compound & symmetry & case & method & remark & result \\
\hline
HfZrTi2S4Se4 & C2/m, no. 12 & under 2 GPa pressure & rev-vdW-DF2 & - & calculated band gap 0.0 eV \\
MgGa2GeO6 & R-3 & - & MACE-MPA-0 (machine-learned potential) & - & formation energy -2.1 eV/atom \\
Y2Au3Si & Pmm2, no. 25 & under biaxial strain of +1.5% in the (100) plane, other dimensions fixed & vdW-DF-C09 & - & density of states within about 0.2 eV of the Fermi level 0.471 states/eV per atom \\
Sr3Lu2O5Te & P4/mmm, no. 123 & - & SCAN & - & hole mass (harmonic mean over directions) 0.709 m_e \\
Ti7In4 & R-3m, no. 166 & -0.5% [0001] uniaxial strain & BEEF-vdW & doubtful & largest spin moment on one atom 0.473 μB \\
CoAu4Cu3 & Pmmm, no. 47 & - & DFT-PBEsol & without LO-TO splitting & highest zone-center phonon 209 cm-1 \\
Ru3Ir2PdNi6 & Pmm2, no. 25 & constrained to the Fe3Ir2PdNi6 lattice & DFT-PBEsol & - & mean distance to the nearest neighbour 2.507 Å; mean distance from the Ru site to its 12 nearest neighbours 2.548 Å \\
Cr3PtAu4 & P2/m, no. 10 & +1.2% [100] uniaxial strain & hybrid DFT (HSE06) & - & density of states within about 0.4 eV of the Fermi level 0.315 states/eV per atom; largest spin moment on one atom 3.942 μB \\